amorphous InGaZnO4 of low density (4.75 g/cm³), O atom (bonded to 2 In and 1 Ga at 1.84 to 2.21 Å), defect-free, quenched sample 6 / HSE06 on r²SCAN geometries (remark: such values missed their lab check; a learned potential made the glass) / NQCC C_Q for ¹⁷O: 6.49 MHz